Simulation summary

BaPt4Si (Cmcm, orthorhombic)
functional: DFT-r2SCAN
formation energy: -0.78 eV atom⁻¹